Crystal	Case	Theory	Remark	Result
a-In–Ga–Zn–O with cation ratio In:Ga:Zn = 5:1:3	O atom (bonded to 1 In, 1 Ga and 1 Zn; 2.71 Å from the defect) at interstitial H (charge -1; as H on metal; nearest metals Zn at 1.7 Å, In at 1.8 Å, Zn at 2.6 Å, Zn at 3.1 Å and Ga at 3.2 Å)	LAK on r2SCAN geometries	such values missed their lab check; a learned potential made the glass; usually not the lowest form at this charge	¹⁷O NMR quadrupolar coupling parameter C_Q 3.46 MHz
amorphous SiO2 with 4.1 OH per 100 Å² of surface	reaction O-[C5H13O2Si]* + Hf(OtBu)4 → O-Hf(OtBu)3* + [C5H13O2Si]OtBu (Hf(OtBu)4 = tetrakis(tert-butoxo)hafnium) at a full inhibitor layer of trimethoxy(propyl)silane (bound by Si(nPr)(OMe)3 + H* → SiC5H13O2* + CH4O; 2.8 per nm²), cell footprint 1.45 nm², gas pressure set to 10 Pa	transition-state theory on ωB97M-V//r2SCAN+rVV10	not checked against measurements; from a constrained structure, not a true saddle; one patch of a glass that a learned potential made; the slab has a lower form; with estimated vibrations	log10 of the rate constant from the adsorbed state in s⁻¹ at 250 °C -37.5
gaseous Ru(PF3)3	name: tris(trifluorophosphine)ruthenium	B2GP-PLYP-D3(BJ)//ωB97X-D3(BJ)	not checked against measurements	anion vertical detachment energy 3.54 eV
gaseous PdCl2	name: palladium dichloride	ωB97M-V//ωB97X-D3(BJ)	-	Pd 4d contribution to the orbital occupied by the extra electron at the optimized anion geometry 56 %; Cl 3p contribution to the orbital occupied by the extra electron at the optimized anion geometry 43 %; root-mean-square orbital radius r_rms of the excess electron (relaxed anion) 1.9 Å
aqueous half-reaction [CoCl4(H2O)2]⁻ + e⁻ ⇌ [CoCl4]²⁻ + 2 H2O	-	PBE0-D3(BJ)/SMD//B3LYP-D4 with 12 explicit outer waters	the method's mean absolute error on like measurements is 0.19 V; a closed shell was kept, though an open one is lower	standard redox potential (vs. SHE) 2.19 V
amorphous Ta2O5 with 4.7 OH per 100 Å² of surface	reaction O-H* + RuCpEt(CO)2 → O-Ru(C5H5)(CO)2* + C2H6 (RuCpEt(CO)2 = dicarbonyl(cyclopentadienyl)(ethyl)ruthenium), slab cell with a surface area of 1.27 nm²	ωB97M-V//r2SCAN+rVV10	not checked against measurements; one patch of a glass that a learned potential made; the slab has a lower form	adsorbed-product state energy with respect to the isolated reactants -1.69 eV; overall reaction energy, separated reactants to separated products -1.41 eV; overall energy change from isolated reactants to isolated products (with annealing of the surface) -1.53 eV; desorption energy of the gaseous by-product 0.28 eV
Mo self-adatom at a close-packed step on Mo(110), Ge impurities filling alternate edge positions	-	RPBE	the adatom is metastable, as it's lower once it enters or rearranges the surface; the added element's arrangement is assumed	energy change on moving from the terrace to the foot of the step -0.287 eV
gas-phase ion-pair formation e⁻ + ZrCl2(OMe) → ZrCl(OMe)⁺ + Cl⁻ + e⁻	-	PBE0-D3(BJ)//ωB97X-D3(BJ)	not checked against measurements	thermodynamic threshold energy at 0 K 8.24 eV